Calculated properties

| Crystal | Space group | Method | Result |
|---|---|---|---|
| Cs4Cu2AuAg | Pmm2 | r²SCAN | average distance from Cu to its 2 nearest neighbors 2.533 Å |
| BaCuAgO2 | C2/c | HSE06 | average distance from Cu to its 2 nearest neighbors 1.822 Å; average distance from Ag to its 2 nearest neighbors 2.093 Å |